DFT results

Ge₄S₂SeTe [I4̄m2], at p = 4 GPa by r²SCAN → calculated E_g 0.00 eV